| crystal | space group | theory | reflectance (450 nm) [%] | reflectance (550 nm) [%] | reflectance (633 nm) [%] | reflectance (650 nm) [%] |
|---|---|---|---|---|---|---|
| tetragonal YAsSe | P4/nmm, No. 129 | DFT-r2SCAN | 22 | 39 | 56 | 57 |
| monoclinic Ta2Mo9 | C2/m, No. 12 | DFT-r2SCAN | 58 | 58 | 61 | 61 |
| orthorhombic BaPt5Ge2 | Immm, No. 71 | DFT-r2SCAN | 53 | 55 | 55 | 55 |
| rhombohedral CaPdAgZn | R3m, No. 160 | DFT-r2SCAN | 45 | 65 | 68 | 68 |
| orthorhombic Mg5Rh6Te | Cmmm, No. 65 | DFT-r2SCAN | 53 | 55 | 56 | 56 |
| SmPd2Ge | Pnma | DFT-r2SCAN | 45 | 55 | 55 | 54 |
| LaNiC | P-1 | DFT-r2SCAN | 41 | 45 | 46 | 45 |
| monoclinic Ti2Nb3Sn2 | C2/m, No. 12 | DFT-r2SCAN | 51 | 53 | 56 | 56 |
| cubic NiRhZnSn | F-43m, No. 216 | DFT-r2SCAN | 40 | 42 | 47 | 48 |
| cubic WFe4Pt | F-43m, No. 216 | DFT-r2SCAN | 55 | 58 | 59 | 59 |
| orthorhombic ZrFeCo | Imma, No. 74 | DFT-r2SCAN | 55 | 59 | 58 | 59 |
| La3CuAl3Sn2 | P-62m | DFT-r2SCAN | 53 | 58 | 57 | 57 |